Computed values

| crystal | space group | method | result |
|---|---|---|---|
| MgLaCuP2 | P3m1, #156 | r2SCAN | crystal density 4.660 g/cc; nearest-neighbor distance averaged over all atoms 2.578 Å; length of lattice vector a 4.144 Å; c 6.917 Å; mean distance d_avg of the 4 nearest atoms from the Cu site 2.527 Å |
| RbFeTe2 | C2/c, #15 | HSE06 | crystal density 4.354 g/cc; nearest-neighbor distance averaged over all atoms 2.886 Å; length of lattice vector a 8.096 Å; unit-cell edge length b 13.06 Å; c 6.224 Å; β angle of the conventional unit cell 113.2 ° |
| LiAg5Sb2O8 | P-4, #81 | PBEsol | crystal density 6.604 g/cc; nearest-neighbor distance averaged over all atoms 2.016 Å; length of lattice vector a 5.923 Å; c 6.578 Å; average distance from Ag to its 4 nearest neighbors 2.363 Å; average distance from Li to its 4 nearest neighbors 2.022 Å |
| NaMgVO4 | Cmcm, #63 | r2SCAN | crystal density 3.252 g/cc; nearest-neighbor distance averaged over all atoms 1.823 Å; length of lattice vector a 5.600 Å; unit-cell edge length b 8.773 Å; c 6.744 Å; mean distance d_avg of the 4 nearest atoms from the Na site 2.302 Å |